Compound	Symmetry	Case	Theory	Remark	Result
Zr3CN2	No. 187	silicon-for-carbon substitution, substituted fraction x = 1/6	HSE12s	-	N(E) within ~0.4 eV of E_F 0.221 states/eV per atom
CaPdO3	No. 63	neutral palladium-on-calcium antisite, supercell size: 30 atoms	r²SCAN	-	net spin magnetisation per cell 2 μ_B; highest spin moment of any atom 1.096 μ_B
Ta5W4Al	No. 123	-	optB88-vdW	-	N(E) within ~0.2 eV of E_F 0.533 states/eV per atom
HfRhCuZn	F-43m	(110) surface, 6.6 Å film	r²SCAN	-	N(E) within ~0.2 eV of E_F 0.643 states/eV per atom
PbB2Se4	No. 97	bismuth-for-selenium substitution, substituted fraction x = 1/16	r²SCAN	-	net spin magnetisation per cell 1 μ_B; highest spin moment of any atom 0.170 μ_B
Mo2S3Te	No. 26	ultrathin sheet, 1L nanosheet	HSE06	-	theoretical E_g^dir 1.931 eV
zinc tin trioxide (ZnSnO3)	No. 30	(010) surface, thickness t = 11.7 Å	HSE06	-	average nearest-neighbor distance 2.012 Å; distance between the top and bottom atomic planes of the slab 10.09 Å; shortest interatomic distance d_min 1.932 Å
In8Te2Se3S3	-	sheet	HISS	doubtful	EA 4.0 eV
Mg4Zn4Te3Se5	No. 1	-	PBEsol	-	electron effective mass 0.13 m0
(100)-oriented Sr2CuO2ClI surface	No. 107	thickness t = 5.9 Å	r²SCAN	-	WF 4.2 eV
(11-20)-oriented NaLiBe2As2 surface	No. 164	thickness t = 3.8 Å	sX-LDA	doubtful: it includes the strain energy of another functional's geometry	E_surf 0.7 J m⁻²
(001)-oriented MgGaAs surface	No. 5	thickness t = 15.0 Å	HSE12	-	theoretical VBM–CBM gap 0.0 eV
WMo2CrN4	P3m1	C substituting for N (site 5 of 8), 12.5% C	PBEsol	doubtful: the average over energy may be far from the value at the Fermi level itself, and can even change the other way	N(E) within ~0.4 eV of E_F 0.424 states/eV per atom
Pt3Pd3Ge2Si	No. 174	-	LDA	doubtful: it includes the strain energy of another functional's geometry	E_form -0.6 eV per atom
WTiO4	No. 109	-	PET-OMAD-S (machine-learned potential)	-	G_H 105.3 GPa; VRH Young's modulus 275.4 GPa; second-order elastic constant C11 516.1 GPa; second-order elastic constant C12 43.56 GPa; second-order elastic constant C13 174.2 GPa; second-order elastic constant C33 331.6 GPa
YSc2Pd4In	R-3m	(10-10) surface, 4.0 Å film	r²SCAN	-	average nearest-neighbor distance 2.655 Å; distance between the top and bottom atomic planes of the slab 3.523 Å; shortest interatomic distance d_min 2.470 Å
WMo2Se4Te2	Cm	-	r2SCAN+D3(BJ)	-	hole conductivity effective mass (directional harmonic mean) 0.994 m0
NbTi2SnS8	No. 5	ultrathin sheet, 1L nanosheet	r2SCAN+D3(BJ)	-	E_form -1.1 eV per atom
Sr6Sb3O2	I4/mmm	(101) surface, 9.7 Å film	r²SCAN	-	WF 3.1 eV
CsBeCl3	No. 12	-	HSE12	-	theoretical VBM–CBM gap 7.4 eV
majindeite (Mg2Mo3O8)	-	silver-for-magnesium substitution (6-fold site), substituted fraction x = 1/4	PBEsol	doubtful: a label or description may not fit the structure that was computed	energy of substitution 5.5 eV
Ag7Cu3	Amm2	-	PBEsol	-	N(E) within ~0.2 eV of E_F 0.266 states/eV per atom
Y4Zn3Al	No. 47	-	HSE06	-	N(E) within ~0.4 eV of E_F 0.578 states/eV per atom
(001)-oriented lacunar spinel V4GeSe8 surface	No. 216	thickness t = 10.0 Å	r²SCAN	doubtful: it includes the strain energy of another functional's geometry	E_surf 0.2 J m⁻²